formula	symmetry	system	theory	remark	E_vac − E_CBM [eV]	experiment
InGa2Sb3(100) surface	No. 44	film 8.8 angstroms in thickness	PBEsol	-	4.0	-
tungsten disulphide (WS2)	-	two-dimensional (2D) nanosheet	AM05	doubtful	5.5	-
NbVO5(010) surface	No. 8	film 3.7 angstroms in thickness	PBE	-	4.7	-
SiO2	C2221	(110) surface, 13.1 Å film	PBEsol	-	4.9	SiO2 (phase not stated): electron affinity = 0.9 eV
LaSO	Cmce	(110) surface, 8.2 Å film	HSE06@PBE	-	1.4	-
wurtzite MgO	P63mc	(10-10) surface, 8.6 Å film	HSE06@PBE	-	2.4	MgO (Fm-3m): electron affinity = 1 eV
boron nitride (BN)	No. 42	two-dimensional (2D) nanosheet, layer count 1	LDA	-	1.6	BN (cubic, F-43m): electron affinity = -0.3 eV
ordered Ga0.2Al0.8P(100) surface	No. 44	film 5.8 angstroms in thickness	r2SCAN	-	5.0	-
ordered Hf0.5Ti0.5S2	No. 10	two-dimensional (2D) nanosheet, layer count 1	PBE+D3(BJ)	-	5.6	-
ordered WSe0.25S1.75	-	two-dimensional (2D) nanosheet	PBEsol	doubtful	3.9	-
SrMg2FeH8(10-10) surface	No. 164	film 3.9 angstroms in thickness	HSE06	doubtful	1.5	-
zinc-blende CdTe	F-43m	(110) surface, 7.0 Å film	HSE06@PBE	-	3.6	CdTe (cubic, F-43m): electron affinity = 4.28 eV
ordered InP0.5As0.5(100) surface	No. 31	film 8.6 angstroms in thickness	PBEsol	-	4.0	-
ordered Mg0.5Zn0.5O(11-20) surface	No. 156	film 9.9 angstroms in thickness	PBE+D3(BJ)	-	3.7	-
In3As2Sb	I-4m2	(100) surface, 6.6 Å film	HSE06	-	4.2	-
InGa2P3(010) surface	No. 44	film 5.9 angstroms in thickness	PBE	-	5.1	-
rucklidgeite (PbBi2Te4)	-	two-dimensional (2D) nanosheet, 2-layer	optB86b-vdW	-	4.5	-
BaSeS(010) surface	No. 9	film 9.9 angstroms in thickness	PBE	-	3.1	-
β-Ge3N4	P63/m	(0001) surface, 7.8 Å film	PBE	-	5.3	-
tetragonal zirconium dioxide(101) surface	-	film 5.9 angstroms in thickness	r2SCAN	-	2.8	ZrO2 (phase not stated): electron affinity = 2.07 eV
zirconium(IV) sulfide (ZrS2)	No. 14	(001) face, film 9.3 angstroms in thickness	r2SCAN	-	4.2	-
BAlAsSb(11-20) surface	No. 160	film 7.8 angstroms in thickness	PBEsol	-	4.4	-
ordered W0.5Mo0.5S2	No. 51	two-dimensional (2D) nanosheet, 4-layer	optB88-vdW	-	4.5	-
GaAl2P3	I-4m2	(100) surface, 7.8 Å film	PBE	-	4.3	-